With DFT (r2SCAN), we obtain for a neutral Ag vacancy in Pt4Ag in R-3m (35-atom cell) a mean outward shift of the defect site's first shell of neighbours of -0.041 Å and a largest shift of a host atom of 0.055 Å.
Calculations on a neutral chromium vacancy (V_Cr) in rhombohedral PbCr2Tl2O8 in R-3m (cell size N_atoms = 26) with DFT (r2SCAN) yield a mean outward shift of the defect site's first shell of neighbours of -0.561 Å and a largest shift of a host atom of 1.392 Å.
Calculations on a neutral scandium vacancy (V_Sc) (site 3 of 4) in tetragonal ordered Sc0.625Al0.375N in P4mm (cell size N_atoms = 32) with DFT (r2SCAN) yield a mean outward shift of the defect site's first shell of neighbours of 0.051 Å and a largest shift of a host atom of 0.125 Å.
Calculations on a neutral selenium vacancy (V_Se) (site 3 of 3) in trigonal TiZr2Se6 in P-3m1 (cell size N_atoms = 36) with r²SCAN+D3(BJ) yield a mean outward shift of the defect site's first shell of neighbours of 0.030 Å and a largest shift of a host atom of 0.034 Å.
With DFT (r2SCAN), we obtain for neutral antisite magnesium on the antimony sublattice (Mg_Sb) (5-fold site) in tetragonal Ni4La2MgSb3 in P-4m2 (cell size N_atoms = 30) a mean outward shift of the defect site's first shell of neighbours of 0.169 Å and a largest shift of a host atom of 0.277 Å.
With DFT (r2SCAN), we obtain for neutral antisite antimony on the gallium sublattice (Sb_Ga) in orthorhombic GaBAsSb in Pmm2 (cell size N_atoms = 32) a mean outward shift of the defect site's first shell of neighbours of 0.242 Å and a largest shift of a host atom of 0.331 Å.
Calculations on a neutral palladium vacancy (V_Pd) in cubic GaPdY2 in Fm-3m (cell size N_atoms = 32) with DFT (r2SCAN) yield a mean outward shift of the defect site's first shell of neighbours of 0.000 Å and a largest shift of a host atom of 0.051 Å.
Calculations on a neutral hafnium vacancy (V_Hf) (site 2 of 2) in tetragonal Sn4Hf3Cu4 in I-42m (cell size N_atoms = 33) with DFT (r2SCAN) yield a mean outward shift of the defect site's first shell of neighbours of -0.077 Å and a largest shift of a host atom of 0.105 Å.
With DFT (r2SCAN), we obtain for neutral antisite silicon on the sulfur sublattice (Si_S) in hexagonal V2SiN2S2 in P-6m2 (cell size N_atoms = 28) a mean outward shift of the defect site's first shell of neighbours of -0.006 Å and a largest shift of a host atom of 0.145 Å.
With hybrid DFT (HSE06), we obtain for a neutral O vacancy (3-fold site) in BaO8Cl2 in Fddd (44-atom cell) a mean outward shift of the defect site's first shell of neighbours of 0.024 Å and a largest shift of a host atom of 0.348 Å.
Calculations on a neutral Se vacancy (site 1 of 3) in La6CuSe5 in C2/m (36-atom cell) with DFT (r2SCAN) yield a mean outward shift of the defect site's first shell of neighbours of -0.006 Å and a largest shift of a host atom of 0.040 Å.
With r²SCAN+D3(BJ), we obtain for a neutral hafnium vacancy (V_Hf) in trigonal hafnium(III) iodide in P-31m (cell size N_atoms = 24) a mean outward shift of the defect site's first shell of neighbours of -0.088 Å and a largest shift of a host atom of 0.349 Å.
With hybrid DFT (HSE06), we obtain for a neutral selenium vacancy (V_Se) (next to 4 Zn) in rhombohedral Zn3CdSe2Te2 in R3m (cell size N_atoms = 32) a mean outward shift of the defect site's first shell of neighbours of -0.013 Å and a largest shift of a host atom of 0.795 Å.
With DFT (r2SCAN), we obtain for a neutral Mn vacancy in CsMnBr3 in P63/mmc (30-atom cell) (remark: not the ground state) a mean outward shift of the defect site's first shell of neighbours of 0.127 Å and a largest shift of a host atom of 0.265 Å.
With DFT (r2SCAN), we obtain for a neutral carbon vacancy (V_C) in hexagonal GaAuCr4C2 in P-6m2 (cell size N_atoms = 32) a mean outward shift of the defect site's first shell of neighbours of -0.169 Å and a largest shift of a host atom of 0.187 Å.
With DFT (r2SCAN), we obtain for a neutral zirconium vacancy (V_Zr) (17-fold site) in trigonal Zr5Si3N in P-31m (cell size N_atoms = 54) (remark: doubtful: a label or description may not fit the structure that was computed) a mean outward shift of the defect site's first shell of neighbours of 0.164 Å.
Calculations on a neutral oxygen vacancy (V_O) (next to 2 Sn and 2 Zn) in orthorhombic Zn2SnMgO4 in Pmm2 (cell size N_atoms = 32) with r²SCAN+D3(BJ) yield a mean outward shift of the defect site's first shell of neighbours of -0.043 Å and a largest shift of a host atom of 0.089 Å.
With DFT (r2SCAN), we obtain for a neutral scandium vacancy (V_Sc) (4-fold site) in rhombohedral CuSc4YS8 in R3m (cell size N_atoms = 28) a mean outward shift of the defect site's first shell of neighbours of 0.032 Å and a largest shift of a host atom of 0.145 Å.
Calculations on a neutral silver vacancy (V_Ag) (next to 5 Ag, 2 Al and 5 Cu) in monoclinic AlCu6Ag5 in Cm (cell size N_atoms = 36) with DFT (r2SCAN) yield a mean outward shift of the defect site's first shell of neighbours of -0.056 Å and a largest shift of a host atom of 0.088 Å.
Calculations on a neutral zirconium vacancy (V_Zr) (site 2 of 4) in trigonal TiZr4HfN6 in P3m1 (cell size N_atoms = 36) with DFT (r2SCAN) yield a mean outward shift of the defect site's first shell of neighbours of 0.088 Å and a largest shift of a host atom of 0.093 Å.
With DFT (PBEsol), we obtain for a neutral Si-on-Cr antisite in VCrFeSi in F-43m (32-atom cell) a mean outward shift of the defect site's first shell of neighbours of 0.056 Å and a largest shift of a host atom of 0.080 Å.
With DFT (r2SCAN), we obtain for a neutral In-on-Sc antisite (site 3 of 3) in Sc5ZrIn4 in P4/mmm (40-atom cell) a mean outward shift of the defect site's first shell of neighbours of -0.013 Å and a largest shift of a host atom of 0.206 Å.
Calculations on neutral antisite nickel on the platinum sublattice (Ni_Pt) in tetragonal Ni2PtCo in I-4m2 (cell size N_atoms = 32) with DFT (r2SCAN) yield a mean outward shift of the defect site's first shell of neighbours of -0.050 Å and a largest shift of a host atom of 0.059 Å.
With DFT (r2SCAN), we obtain for neutral antisite indium on the lanthanum sublattice (In_La) (site 3 of 5) in tetragonal ordered La7In0.5Al0.5 in P4/mmm (cell size N_atoms = 32) a mean outward shift of the defect site's first shell of neighbours of -0.087 Å and a largest shift of a host atom of 0.164 Å.
With DFT (PBEsol), we obtain for a neutral chromium vacancy (V_Cr) in cubic Cr2W in Fd-3m (cell size N_atoms = 24) a mean outward shift of the defect site's first shell of neighbours of -0.128 Å and a largest shift of a host atom of 0.133 Å.
With DFT (r2SCAN), we obtain for a neutral Au vacancy (10-fold site) in Au5AgSb in P4/mmm (28-atom cell) a mean outward shift of the defect site's first shell of neighbours of -0.073 Å and a largest shift of a host atom of 0.454 Å.
Calculations on a neutral Co vacancy (next to 12 Co) in Co7Cu in Fm-3m (32-atom cell) with DFT (r2SCAN) yield a mean outward shift of the defect site's first shell of neighbours of -0.050 Å and a largest shift of a host atom of 0.050 Å.
Calculations on a neutral oxygen vacancy (V_O) (3-fold site) in rhombohedral Ru2BiScO6 in R3 (cell size N_atoms = 30) with DFT (r2SCAN) yield a mean outward shift of the defect site's first shell of neighbours of -0.268 Å and a largest shift of a host atom of 1.159 Å.
Calculations on a neutral tellurium vacancy (V_Te) in trigonal PtSeTe in P3m1 (cell size N_atoms = 27) with r²SCAN+rVV10 yield a mean outward shift of the defect site's first shell of neighbours of 0.033 Å and a largest shift of a host atom of 0.119 Å.
Calculations on neutral antisite indium on the lanthanum sublattice (In_La) in tetragonal GaInYLa in P4mm (cell size N_atoms = 32) with DFT (r2SCAN) yield a mean outward shift of the defect site's first shell of neighbours of -0.092 Å and a largest shift of a host atom of 0.620 Å.
With DFT (r2SCAN), we obtain for a neutral Zn-on-In antisite in Ti9ZnIn2 in P4/mmm (24-atom cell) a mean outward shift of the defect site's first shell of neighbours of -0.048 Å and a largest shift of a host atom of 0.079 Å.
With DFT (PBEsol), we obtain for neutral antisite silicon on the tin sublattice (Si_Sn) (site 1 of 2) in monoclinic SnSi6 in Cm (cell size N_atoms = 42) a mean outward shift of the defect site's first shell of neighbours of -0.181 Å and a largest shift of a host atom of 0.205 Å.